When off-center B on Ni's site in nickel silicide Ni2Si (space group Pnma) (the 4c Ni site whose nearest neighbor is Si at 2.29 Å) is calculated with PBEsol + defect scattering theory (remark: not checked against measurements; a host atom left its site as it relaxed; another form has nearly the same energy), the average residual resistivity per at.% over crystal directions, dilute limit is 29.4 μΩ cm per at.%.
We ran HSE06-D3(BJ)//r2SCAN+rVV10 on the reaction O-H* + InMe3 → O-InMe2* + CH4 (InMe3 = trimethylindium) on a-SiO2 (4.1 OH/nm²) (1.45 nm² cell) (remark: r2SCAN+rVV10 missed its lab check on barriers; one patch of a glass that a learned potential made; the slab has a lower form) and found that its transition-state energy relative to the adsorbed state is 0.23 eV and its energy of the transition state with respect to the separated reactants is -0.57 eV.
We ran ωB97X-D3(BJ) on gaseous GeI2⁻ (doublet, anion of: diiodogermylene) and found that its zero-point energy is 0.029 eV.
We ran HISS on Al-site Cr (CrAl) in α-Al2O3 (net spin 4 μB at charge -1 and 5 μB at charge -2) (remark: such barriers missed their lab check, and real ones can be far lower) and found that its classical electron capture barrier at charge -1 from the configuration coordinate diagram is 0.14 eV and its activation barrier for capture of an electron at charge -1, Marcus model is 0.13 eV.
When the reaction cyclo[CCHCHCHCHCHCHCH]* → CHCHCHCHCCHCHCH* on Al-terminated θ-CuAl2(001) is calculated with harmonic transition-state theory on r2SCAN+rVV10//rev-vdW-DF2 (remark: the same calculation in rev-vdW-DF2 missed its lab check on barriers; the surface itself rearranges), the log10 of the rate constant of the forward reaction in s⁻¹ at 200 °C is 0.8, the log10 of the rate constant of the forward reaction in s⁻¹ at 300 °C is 2.8, the log10 of the rate constant of the forward reaction in s⁻¹ at 400 °C is 4.3 and the log10 kb(300 °C) in s⁻¹, backward reaction is -3.2.
When an O atom (bonded to 4 In at 2.05 to 2.28 Å) in amorphous In-Ga-Zn oxide (In:Ga:Zn = 1:2:1) (defect-free, quenched sample 3) is calculated with LAK on r2SCAN geometries (remark: such values missed their lab check; a learned potential made the glass), the ¹⁷O C_Q is 1.78 MHz.
We ran r2SCAN-D4//ωB97X-D3(BJ) on the gas-phase dissociative ionization e⁻ + CuCp(C2Me2) → Cu(C2Me2)⁺ + Cp + 2 e⁻ (C2Me2: 2-butyne) (remark: not checked against measurements) and found that its reaction threshold energy from thermochemistry at 0 K is 9.51 eV.
When one CH4 molecule in amorphous SiOCN with 11 at.% H (Si40O40N18C10H14 model) (at one cell's bottleneck, in a ring of 9 Si, 2 C, 4 N and 3 O atoms, centred 1.66 Å from the nearest atom of the undisturbed glass, closest contact H to H 1.79 Å) is calculated with r2SCAN+rVV10 (remark: the glass is a bond-switching model), the distance covered in the barrier-crossing hop is 3.5 Å, the maximum net host-atom displacement Δr_max for the jump is 1.9 Å, the hopping barrier for that one jump from its shallower minimum, using coarser settings is 0.17 eV and the ΔE‡ for that one hop from the deeper to the shallower site (coarser settings) is 1.58 eV.
We ran GGA-PBEsol on Co on Ru's site in Ru (space group P63/mmc) (remark: it's magnetic in only some functionals) and found that its local magnetic moment of the Co defect atom, positive when parallel to the cell's total moment is 0.00 Bohr magnetons.
We ran transition-state theory on r2SCAN+rVV10 on the reaction Ru(EtCp)(dmpd) → Ru(EtCp)* + dmpd* (Ru(EtCp)(dmpd) = (2,4-dimethylpentadienyl)(ethylcyclopentadienyl)ruthenium) at a full inhibitor layer of pyridine (bound by pyridine → C5H4N* + ½ H2; 4.5 per nm²) on clean TiN(100) surface (1.78 nm² cell, gas at 10 Pa) (remark: not checked against measurements; from a constrained structure, not a true saddle; its electronic state is in doubt; with estimated vibrations) and found that its log₁₀ of the Arrhenius prefactor for the surface reaction starting from the adsorbed state, in s⁻¹, at 250 °C is 13.6 and its lg(k/s⁻¹) for the reaction starting from the adsorbed state, 250 °C is -71.7.
When an O atom (bonded to 1 In and 3 Zn; 3.01 Å from the defect) at an O vacancy (charge 0; the missing O was bonded to 1 In and 3 Zn; nearest metals In at 1.7 Å, Zn at 1.8 Å, Zn at 1.9 Å, Zn at 2.3 Å and Zn at 3.4 Å) in amorphous indium zinc oxide with an atomic In:Zn ratio of 1:3 is calculated with r2SCAN meta-GGA (remark: not checked against measurements; a learned potential made the glass; with the core hole its sign may differ), the O 1s XPS binding energy shift (initial-state approximation) referenced to the mean of all O sites in the defect-free film is -0.03 eV and the initial-state ΔBE(O 1s) vs. the same atom without the defect is 0.00 eV.
We ran HSE06 on r2SCAN geometries on a Zn atom (neighbours O at 1.92, 1.99, 2.05 and 2.06 Å; nearest metal Ga at 2.76 Å; 2.27 Å from the defect) at interstitial H (charge +1; as a hydroxyl; nearest metals Zn at 2.3 Å, Zn at 2.3 Å, Zn at 2.5 Å, In at 2.6 Å and Ga at 2.9 Å) in a-InGaZnO4 (remark: such values missed their lab check; a learned potential made the glass) and found that its ⁶⁷Zn quadrupole coupling C_Q (eQV_zz/h) is 22.3 MHz and its quadrupolar asymmetry parameter ηQ is 0.57.
When Mg on Sn's site in rutile SnO2 (space group P42/mnm) (charge 0, spin 1, about C2v symmetry, nucleus: Sn with 6 O at 2.01 to 2.15 Å, 2.15 Å from the atom with the most spin, mean of 2 alike) is calculated with r2SCAN on HSE06 geometries (remark: the isotropic part lacks core polarization), the ¹¹⁹Sn isotropic hyperfine parameter is 78.4 MHz and the A_dip(¹¹⁹Sn) (A∥ = A_iso + 2A_dip) is 2.71 MHz.
When diffusion of the interstitial O along the Σ5 (310)[001] symmetric tilt grain boundary in CsCl-type RuAl is calculated with r2SCAN meta-GGA (remark: not checked against measurements), the migration energy barrier in the [001] direction is 0.83 eV, the migration energy barrier in the [1-30] direction is 2.73 eV, the lowest-direction migration energy relative to bulk is -0.77 eV and the migration barrier in the easiest direction minus the bulk's, plus the segregation energy is -2.46 eV.
We ran HSE06 on r2SCAN geometries on an In atom (bonded to 5 O; 2.76 Å from the defect) at an O vacancy (charge 0; the missing O was bonded to 2 In and 2 Ga; nearest metals Ga at 1.8 Å, In at 1.8 Å, Ga at 2.2 Å, In at 2.8 Å and Ga at 3.5 Å) in amorphous indium gallium oxide with an atomic In:Ga ratio of 1:2 (remark: such values missed their lab check, which had only other elements; a learned potential made the glass; includes a lasting rearrangement of the glass) and found that its ¹¹⁵In quadrupole coupling C_Q (eQV_zz/h) is 489 MHz.
We ran ωB97M-V//ωB97X-D3(BJ) on gaseous SF4Br (name: bromotetrafluorosulfur) (remark: not checked against measurements) and found that its anion VDE is 4.36 eV.
We ran HSE06-D3(BJ)//r2SCAN+rVV10 on an inhibitor layer of butyltrihydroxysilane (bound by Si(nBu)(OH)3 + NH2* → SiC4H11O3* + NH3) on a-Si3N4 with 4.3 NH2/nm² and 4.3 NH/nm² (1.16 nm² cell) (remark: r2SCAN+rVV10 missed its lab check on layers' densities and losses; one patch of a glass that a learned potential made; the slab has a lower form) and found that its full-layer coverage, until sites run out or further molecules gain over 0.5 eV less than the first is 3.4 molecules per nm².
When gaseous GeCl2(CO) (name: carbonyldichlorogermanium) is calculated with PBE0-D3(BJ)//ωB97X-D3(BJ) (remark: not checked against measurements), the vertical ionisation energy (VIE) is 9.95 eV, the adiabatic ionization potential is 9.38 eV, the electron affinity (vertical) is 0.60 eV, the adiabatic electron affinity (AEA) is 1.59 eV and the anion VDE is 2.13 eV.
We ran LAK + Boltzmann transport with a constant mean free path on the hafnium sulfide Hf2S (space group P63/mmc) (r2SCAN structure) (remark: the same calculation in r2SCAN missed its lab check) and found that its ordinary RH (B ∥ a, B → 0, 295 K) is -15.8 ×10⁻¹⁰ m³/C, its ordinary weak-field Hall coefficient at 295 K with the field along the c axis (negative for electron-like carriers) is 1.15 ×10⁻¹⁰ m³/C and its direction-averaged ordinary low-field Hall coefficient RH at 295 K (negative for electrons) is -10.2 ×10⁻¹⁰ m³/C.
When heavily boron-doped β-Ga2O3 (C2/m) with dopants occupying 8.33% of the gallium sites (3.2×10²¹ atoms/cm³) (periodic array of neutral dopants, site beside 4 O, at the undoped r2SCAN lattice, no spin-orbit coupling) is calculated with LAK on r2SCAN geometries (remark: not checked against measurements), the ΔE_VBM (doped minus undoped, host cores aligned) is -0.026 eV, the spectral weight PKm(k) of the valence band edge state is 78 %, the B-projected weight of the valence-band edge is 0.0 %, the conduction-band shift ΔEc relative to the undoped crystal, aligned at the host cores is 0.100 eV, the unfolded weight at the conduction band edge Ec is 94 % and the projection of the CBM state onto B is 1.1 %.
We ran r2SCAN meta-GGA on C migration by the vacancy mechanism in β-Ga2O3 (space group C2/m) (path: the lowest for long-range travel along one line, on O's site, paired with a vacancy of O, charge 0) (remark: a rival form or path lies close; not checked against measurements) and found that its lowest principal component of the activation elastic dipole tensor, transition state minus the orientation average of the ground state (positive if the crystal expands) is -26.6 eV, its second-largest eigenvalue of the migration dipole tensor P_sad − ⟨Pgs⟩, ground state averaged over its orientations, positive sign for dilation is -4.1 eV and its largest principal value of the saddle-point elastic dipole tensor relative to the orientationally averaged ground-state dipole tensor (positive for lattice expansion) is 9.9 eV.
We ran scalar-relativistic r2SCAN on the isolated neutral S–Sn diatomic system (lowest electronic state found, the interaction energy over the bare nuclei's repulsion) (remark: not checked against measurements) and found that its screening function of the repulsive pair potential at 2 Å is -0.000766.
We ran DD-PBE0 on HSE06 geometries on N on C's site next to a vacancy of C in 4H-SiC (space group P63mc) (4H polytype, charge 0, spin 1/2, on the hexagonal site of C and the quasi-cubic site of C, about Cs symmetry, nucleus: C with 4 Si at 1.87 to 1.90 Å, 1.88 Å from the atom with the most spin, mean of 2 alike) and found that its A_iso(¹³C) is 21.1 MHz, its axial component b of the carbon-13 hyperfine tensor (A∥ = a + 2b) is 7.30 MHz and its site spin magnetisation (Voronoi-cell integration) is 0.067 electrons.
When substitutional Ti on the W site in amorphous W4N (mean over sites) is calculated with PBEsol on r2SCAN geometries (remark: not checked against measurements; a learned potential made the glass), the E_sub with μ_Ti and μ_W set to the bulk elements is -0.87 eV.